Simulation summary

With r2SCAN meta-GGA, we obtain for ordered KNaS0.5Se0.5 in P4mm, tetragonal an ω_max(Γ) of the simulation cell of 238.1 cm^-1.

Calculations on ordered Mg0.5Zn0.5PbAs2 in I-4, tetragonal (in the MgZnSn2As4 lattice) with MACE-MPA-0 (machine-learned potential) (remark: without LO-TO splitting) yield a highest-frequency Γ mode without LO–TO splitting of 328 cm^-1.